DFT results

Task: estimate the PBEsol result for Al5InP6 in C222, No. 21 (-1.5% biaxial strain in the (001) plane).
Answer: hole mass (harmonic mean over directions) 0.341 m_e, energy relative to the unstrained cell 3.673 meV/atom and mean in-plane stress, positive in tension -1.863 GPa

Q: What does LDA give for C6N6O3 in P2_1/c, No. 14 (at 2 GPa)?
A: The theoretical band gap is 3.55 eV.

Q: What does PET-OMat-S (machine-learned potential) give for Fe2Sc2Ge3 in Cmcm, No. 63?
A: The formation energy is -0.50 eV/atom.

Task: estimate the r²SCAN result for CoFeMn2 in Amm2, No. 38.
Answer: lattice constant a 3.842 Å, lattice constant b 2.422 Å, lattice constant c 17.50 Å, density 9.164 g/cm³, mean distance to the nearest neighbour 2.335 Å and shortest distance from Co to its first shell of neighbours 2.318 Å

Task: estimate the LMBJ result for CaAl2Te4 in I422 (+2% biaxial strain in the (110) plane).
Answer: hole mass (harmonic mean over directions) 0.581 m_e

Task: estimate the r²SCAN result for MgCa5Te5S in Cm, No. 8.
Answer: theoretical smallest direct gap 2.530 eV

Q: What does PBEsol give for KBrI6 in R-3m, No. 166?
A: The elastic constant C13 is 11.84 GPa, the elastic constant C33 is 17.59 GPa, the elastic constant C44 is 11.20 GPa, the Poisson's ratio (Hill average) is 0.307, the longitudinal speed of sound in a polycrystal is 1.972 km/s and the transverse speed of sound in a polycrystal is 1.040 km/s.

Task: estimate the PBEsol result for SrCaMg2Zn2Ge4 in C222 (-2% uniaxial strain along [001]).
Answer: volume 20.6 Å³/atom

Task: estimate the HSE12s result for Zn2HgMgTeSe3 in Cm, No. 8 (+3% biaxial strain in the (001) plane).
Answer: theoretical band gap 1.80 eV

Task: estimate the optB86b-vdW result for CrMo3C2N2 in P-6m2.
Answer: theoretical band gap 0.00 eV

Q: What does HSE06 give for CuBSSe in Cc (-0.8% biaxial strain in the (100) plane)?
A: The lattice constant a is 7.330 Å, the lattice constant b is 7.269 Å, the lattice constant c is 5.770 Å, the density is 5.024 g/cm³, the mean distance to the nearest neighbour is 2.050 Å and the shortest distance from Se to its first shell of neighbours is 2.068 Å.

Q: What does HSE06 give for Lu2YLa3O9 in P3m1, No. 156?
A: The theoretical smallest direct gap is 5.489 eV.

Q: What does PBEsol give for TaKN2 in Fd-3m, No. 227?
A: The volume is 21.5 Å³/atom.

Q: What does PBEsol give for OsMnBaO6 in P312, No. 149 (-4.5% biaxial strain in the (0001) plane) (remark: doubtful)?
A: The net magnetic moment is 0.11 μB/atom.

Task: estimate the PET-MAD-S 1.6 (machine-learned potential) result for Sr4BiBr5 in C2/m.
Answer: formation energy -2.19 eV/atom

Q: What does PBEsol give for CuAu7 in Fmmm, No. 69?
A: The elastic Debye temperature is 152.2 K.

Task: estimate the PBEsol result for Al5InAs5Sb in Cm, No. 8 (+1.6% uniaxial strain along [010], other dimensions held).
Answer: theoretical band gap 0.90 eV

Task: estimate the GW (G0W0@r2SCAN) result for KPF6 in R-3, No. 148 (+1.8% shear strain between [0001] and [11-20]) (remark: doubtful: the cell may not be fully relaxed).
Answer: theoretical band gap 12.70 eV

Q: What does LDA give for Al2Ca2O5 in Immm, No. 71 (remark: doubtful: it includes the strain energy of another functional's geometry)?
A: The formation energy is -3.02 eV/atom.
When Al2Ca2O5 (phase not stated) is measured, the formation enthalpy is -707 kcal/mol (298 K).

Q: What does Stillinger-Weber (force field) give for HgCd5STe5 in Pmm2, No. 25 (remark: without LO-TO splitting)?
A: The highest zone-center phonon frequency is 352 cm-1.

Q: What does r2SCAN+rVV10 give for TiHf3C2Te2 in P-3m1, No. 164?
A: The density of states within about 0.4 eV of the Fermi level is 0.254 states/eV per atom.

Q: What does r²SCAN give for CaNiO2 in Pmmn (at 2 GPa)?
A: The largest spin moment on one atom is 1.656 μB.

Q: What does r2SCAN-L give for In5RhHf in P4/mmm, No. 123 (at 2 GPa)?
A: The density of states within about 0.2 eV of the Fermi level is 0.402 states/eV per atom.

Q: What does MACE-MPA-0 (machine-learned potential) give for Al3HgIr4 in P4/mmm, No. 123 (remark: doubtful: it relaxed to a cell whose proportions differ from the given one's by over 8%)?
A: The elastic constant C44 is 94.04 GPa, the Poisson's ratio (Hill average) is 0.347, the longitudinal speed of sound in a polycrystal is 4.920 km/s, the transverse speed of sound in a polycrystal is 2.379 km/s and the elastic Debye temperature is 324.6 K.